Calculated properties

When cubic erbium palladium arsenide (ErPdAs) (F-43m) (at the lattice parameters of ErPdSb) is calculated with DFT-HSE06, the N(E) within ~0.2 eV of EF is 0.009 states/eV per atom and the highest spin moment of any atom is 2.985 μB. When orthorhombic Sr4Al5Sn intermetallic (Amm2) is calculated with SevenNet-0 (machine-learned potential), the Hill-averaged shear modulus GH is 11.92 GPa, the VRH Young's modulus is 31.81 GPa, the Poisson's ratio (Hill) is 0.334, the longitudinal sound velocity vl (polycrystalline) is 3.850 km s⁻¹, the vt (polycrystal) is 1.921 km s⁻¹ and the Debye temperature ΘD from the average sound velocity is 204.1 K.